Computed values

Formula  Symmetry  Functional  Remark  ΔE_mix vs. Pm3̄m CrPt₃ and Pm3̄m CrPd₃ [meV/atom]
Cr₂Pd₃Pt₃  Fmmm  HSE06  doubtful: it includes the strain energy of another functional's geometry  -26.73